Simulation summary

Q: What does r2SCAN give for PdScY<sub>2</sub> [P4/mmm]?
A: The real permittivity ε′ at 633 nm is -5.1 and the ε<sub>2</sub> at 633 nm is 13.

Task: estimate the r2SCAN result for LaNNiZn [P4/nmm].
Answer: real permittivity ε′ at 633 nm -1.3 and ε<sub>2</sub> at 633 nm 19

Task: estimate the r2SCAN result for CaGe<sub>2</sub>Ni<sub>4</sub> [P4<sub>2</sub>/mnm].
Answer: real permittivity ε′ at 633 nm -7.7 and ε<sub>2</sub> at 633 nm 17

Task: estimate the r2SCAN result for PtRh<sub>6</sub>Ru<sub>2</sub> [C2/m].
Answer: real permittivity ε′ at 633 nm -36 and ε<sub>2</sub> at 633 nm 37

Task: estimate the r2SCAN result for Mn<sub>2</sub>PdTi<sub>3</sub> [P4/mmm].
Answer: real permittivity ε′ at 633 nm 11 and ε<sub>2</sub> at 633 nm 28

Task: estimate the r2SCAN result for Ba<sub>2</sub>Ge<sub>6</sub>Pd [P-3m1].
Answer: real permittivity ε′ at 633 nm 1.6 and ε<sub>2</sub> at 633 nm 19

Q: What does r2SCAN give for Ge<sub>4</sub>Mg<sub>3</sub>Sr<sub>2</sub>Zn [P-4m2]?
A: The real permittivity ε′ at 633 nm is 11 and the ε<sub>2</sub> at 633 nm is 11.

Task: estimate the r2SCAN result for GeLa<sub>2</sub>Pd<sub>4</sub>Sn<sub>3</sub> [P-4m2].
Answer: real permittivity ε′ at 633 nm -5.0 and ε<sub>2</sub> at 633 nm 14

Q: What does r2SCAN give for AlHfTiZn [P4mm]?
A: The real permittivity ε′ at 633 nm is -0.07 and the ε<sub>2</sub> at 633 nm is 19.

Task: estimate the r2SCAN result for Pb<sub>3</sub>Pu [Pm-3m].
Answer: real permittivity ε′ at 633 nm -22 and ε<sub>2</sub> at 633 nm 30

Task: estimate the r2SCAN result for Ca<sub>2</sub>Mg<sub>3</sub>Rh [R-3m].
Answer: real permittivity ε′ at 633 nm -5.4 and ε<sub>2</sub> at 633 nm 15

Task: estimate the r2SCAN result for DyNi10Si2 [P4/nmm].
Answer: real permittivity ε′ at 633 nm -5.4 and ε<sub>2</sub> at 633 nm 23

Task: estimate the r2SCAN result for Co<sub>5</sub>Pt [P4/mmm].
Answer: real permittivity ε′ at 633 nm -8.3 and ε<sub>2</sub> at 633 nm 20

Q: What does r2SCAN give for Ge2SbO6 [C2/c]?
A: The real permittivity ε′ at 633 nm is 3.0 and the ε<sub>2</sub> at 633 nm is 0.05.

Task: estimate the r2SCAN result for Al<sub>5</sub>S<sub>8</sub> [F-43m].
Answer: real permittivity ε′ at 633 nm 3.8 and ε<sub>2</sub> at 633 nm 0.22

Q: What does r2SCAN give for As<sub>3</sub>La<sub>2</sub>Pd<sub>4</sub>Zn [P-4m2]?
A: The real permittivity ε′ at 633 nm is 0.69 and the ε<sub>2</sub> at 633 nm is 14.

Task: estimate the r2SCAN result for Ca<sub>2</sub>Pd<sub>4</sub>Sb<sub>3</sub>Sn [P-4m2].
Answer: real permittivity ε′ at 633 nm -6.8 and ε<sub>2</sub> at 633 nm 7.8

Task: estimate the r2SCAN result for WNi4Pd3 [I4/mmm].
Answer: real permittivity ε′ at 633 nm -7.7 and ε<sub>2</sub> at 633 nm 31

Task: estimate the r2SCAN result for CuIn<sub>5</sub> [I4/mcm].
Answer: real permittivity ε′ at 633 nm -38 and ε<sub>2</sub> at 633 nm 22

Task: estimate the r2SCAN result for Ga<sub>3</sub>NiRh<sub>2</sub>Zr<sub>3</sub> [P-62m].
Answer: real permittivity ε′ at 633 nm 9.3 and ε<sub>2</sub> at 633 nm 27

Task: estimate the r²SCAN+rVV10 result for As<sub>2</sub>Cl<sub>3</sub>La<sub>4</sub> [P-3m1].
Answer: real permittivity ε′ at 633 nm 1.6 and ε<sub>2</sub> at 633 nm 1.4

Q: What does r2SCAN give for Mg<sub>2</sub>Sc<sub>7</sub> [P-31m]?
A: The real permittivity ε′ at 633 nm is -4.5 and the ε<sub>2</sub> at 633 nm is 15.

Q: What does r2SCAN give for AgAl<sub>4</sub>Ge<sub>3</sub>Sr<sub>2</sub> [P-4m2]?
A: The real permittivity ε′ at 633 nm is 0.64 and the ε<sub>2</sub> at 633 nm is 18.

Task: estimate the r2SCAN result for Ge<sub>2</sub>Sr<sub>3</sub>Zn<sub>2</sub> [C2/m].
Answer: real permittivity ε′ at 633 nm 3.3 and ε<sub>2</sub> at 633 nm 16